- SF₄ on hydroxylated monoclinic HfO₂(-111) with 2.3 terminal and 2.3 bridging OH per nm², coverage 0.76 per nm², reacted: split into SF3 (on O) and F (on Hf), 1 S-F bond opened: RPBE-D3//r2SCAN+rVV10 (remark: not checked against measurements; other products may be lower) ΔE_ads, reactive, from the gas phase (exothermic < 0) -1.17 eV